Our DFT code (LDA) run on ⅓ Cl + ⅓ F + ⅓ H on diamond (111) at −2.5% strain (remark: counted from the hydrogen-terminated face) finished: change in surface stress = -4.18 N/m
DFT (PBEsol) run on C-polar (111) surface of zinc-blende SiC at +3% applied strain with NC at two-thirds of the sites and phosphorus at the rest (remark: counted from the hydrogen-terminated face) finished: change in surface stress = -5.20 N/m
Our DFT code (LDA) run on silicon (111) surface strained by −3% with CH₃ groups on two thirds of its sites and fluorine on the rest (remark: counted from the hydrogen-terminated face) finished: change in surface stress = 0.274 N/m
DFT (PBEsol) run on strained Si(111) (−3%) functionalized with ⅔ monolayer of H and ⅓ monolayer of I (remark: counted from the hydrogen-terminated face) finished: change in surface stress = 0.0957 N/m
VASP (PBE) run on CN adsorbed on the Si-terminated 3C-SiC(111) surface (remark: counted from the hydrogen-terminated face) finished: change in surface stress = -3.24 N/m
DFT (PBEsol) run on Si(111) with mixed Br/Cl/NC termination (1/3 ML each) (remark: counted from the hydrogen-terminated face) finished: change in surface stress = -0.208 N/m
DFT (PBEsol) run on Si-polar 3C-SiC(111) with adsorbed fluorine (remark: counted from the hydrogen-terminated face) finished: change in surface stress = -0.0828 N/m
Our DFT code (LDA) run on (⅓ ML Cl + ⅓ ML F + ⅓ ML N)/Ge(111) at strain ε = −2% (remark: counted from the hydrogen-terminated face) finished: change in surface stress = 3.98 N/m
DFT (PBEsol) run on equimolar mixed monolayer of CN, F and P chemisorbed on C-terminated 3C-SiC(111) strained by −1% (remark: counted from the hydrogen-terminated face) finished: change in surface stress = -4.35 N/m
Our DFT code (LDA) run on ⅔ F + ⅓ Br on the Si face of 3C-SiC(111) (remark: counted from the hydrogen-terminated face) finished: change in surface stress = -0.598 N/m
DFT (PBEsol) run on silicon face of cubic (3C) SiC(111) with fluorine on two thirds of the sites and OH on the rest (remark: counted from the hydrogen-terminated face) finished: change in surface stress = -0.0386 N/m